DFT results

DFT-r2SCAN run on Fe2GeSe5 in C2, monoclinic finished: ρ = 4.70 g/cm³, crystal binding energy relative to isolated atoms = 3.53 eV/atom
DFT-PBE run on Al2KS2I3 in P-1, triclinic, no spin finished: ρ = 2.27 g/cm³, crystal binding energy relative to isolated atoms = 3.28 eV/atom
DFT-r2SCAN run on CoNiGe in P63/mmc, no spin finished: ρ = 9.31 g/cm³, crystal binding energy relative to isolated atoms = 4.46 eV/atom, DOS(E_F) = 0.908 per eV per atom
DFT-r2SCAN run on LaLiCs2Sb2 in Ibam, orthorhombic finished: ρ = 4.23 g/cm³, crystal binding energy relative to isolated atoms = 2.87 eV/atom
DFT-r2SCAN run on EuSr3N2Cl2 in Cm, monoclinic finished: ρ = 4.73 g/cm³, E_compound − E_competing phases = 9 meV per atom, crystal binding energy relative to isolated atoms = 4.17 eV/atom
DFT-r2SCAN run on SrCa2Zr2O7 in Cmc21 finished: ρ = 4.60 g/cm³, E_compound − E_competing phases = 26 meV per atom, crystal binding energy relative to isolated atoms = 6.61 eV/atom
rev-vdW-DF2 run on CaThSe3 in R-3 finished: ρ = 5.45 g/cm³, E_compound − E_competing phases = 120 meV per atom
r2SCAN+rVV10 run on Si2O3(OH)2·3H2O in P1, triclinic finished: ρ = 1.65 g/cm³, E_compound − E_competing phases = 34 meV per atom, crystal binding energy relative to isolated atoms = 4.54 eV/atom
DFT-PBE run on Rb2MnTe2 in Ibam finished: ρ = 3.97 g/cm³, E_compound − E_competing phases = -33 meV per atom, crystal binding energy relative to isolated atoms = 2.84 eV/atom
DFT-r2SCAN run on Fe3Ti2O8 in C2/m finished: ρ = 4.51 g/cm³, E_compound − E_competing phases = 94 meV per atom, crystal binding energy relative to isolated atoms = 5.87 eV/atom
r2SCAN+rVV10 run on RuMg2H6 in Fm-3m, cubic finished: ρ = 3.62 g/cm³, E_compound − E_competing phases = -103 meV per atom, crystal binding energy relative to isolated atoms = 3.11 eV/atom
DFT-r2SCAN run on La2PtGe6 in Cm finished: ρ = 7.49 g/cm³, E_compound − E_competing phases = 69 meV per atom, crystal binding energy relative to isolated atoms = 4.72 eV/atom, DOS(E_F) = 0.25 per eV per atom